Simulation summary

r2SCAN with the coupling to phonons gives La6PbBi (Fm-3m) a linear specific heat coefficient at the r2SCAN level of 57.35 mJ/(mol K²).
r2SCAN with the coupling to phonons predicts that CaRu$_2$P$_2$ (I4/mmm, No. 139) has a linear specific heat coefficient at the r2SCAN level of 3.78 mJ/(mol K²).